DFT results

C on O's site with added H near the interface of amorphous Al2O3 on bixbyite In2O3(001), 0.4 Å into the amorphous Al2O3 from interface 1 | HSE06 (remark: one site in one model; the defect moves or rebonds away from this site; this method missed its lab check) | C-13 Fermi contact hyperfine constant A_iso of the most spin-polarized atom, charge state +4: 267.8 MHz
vacant Si site near the interface of SiO2 on 4H-SiC(1-100), 0.2 Å into the 4H-SiC from interface 2, at a site bonded to 3 C + 1 O | HSE06 (remark: one site in one model; this method missed its lab check) | C-13 Fermi contact hyperfine constant A_iso of the most spin-polarized atom, charge state -2: 67.2 MHz
carbon on the oxygen site with added hydrogen near the interface of a-Al2O3 on a-InGa3Zn2O8, 1.0 Å into the amorphous InGa3Zn2O8 from interface 1 | HSE06 (remark: one site in one model; the passivant doesn't stay bonded at the defect; its depth differs with its charge; this method missed its lab check) | C-13 Fermi contact hyperfine constant A_iso of the most spin-polarized atom, charge state +2: 83.9 MHz
C on O's site with added H near the interface of amorphous SiO2 on β-Ga2O3(-201), 3.2 Å into the β-Ga2O3 from interface 1 | HSE06 (remark: one site in one model; this method missed its lab check) | C-13 Fermi contact hyperfine constant A_iso of the most spin-polarized atom, charge state 0: 41.8 MHz